Simulation summary

Zr5NiSb9 (P4/n) was studied in PBE, where its total magnetic moment per atom equals 0.00 Bohr magnetons per atom. V₃Fe₃Ga₂C₂ (P4̄m2, No. 115) was studied in PBE, where its total magnetic moment per atom equals 0.48 Bohr magnetons per atom. Cr₂As (P4/nmm, No. 129) was studied in PBEsol (remark: doubtful), where its total magnetic moment per atom equals 0.21 Bohr magnetons per atom. Bi2TiAlO6 (Amm2) (+2% uniaxial strain along [010], other dimensions held) was studied in PBEsol, where its total magnetic moment per atom equals 0.06 Bohr magnetons per atom. Cu₂CoPtAl₄ (Cmmm, No. 65) (+2% biaxial strain in the (100) plane) was studied in PBEsol, where its total magnetic moment per atom equals 0.05 Bohr magnetons per atom. cubic double perovskite Ba₂CaOsO₆ (+2.25% biaxial strain in the (111) plane) was studied in r2SCAN, where its total magnetic moment per atom equals 0.20 Bohr magnetons per atom. Bi₂TiFeO₆ (Amm2, No. 38) (-4.5% biaxial strain in the (001) plane, other dimensions held) was studied in PBE, where its total magnetic moment per atom equals 0.40 Bohr magnetons per atom. CoCu (C2/m, No. 12) (R-3m order) was studied in r2SCAN, where its total magnetic moment per atom equals 0.89 Bohr magnetons per atom.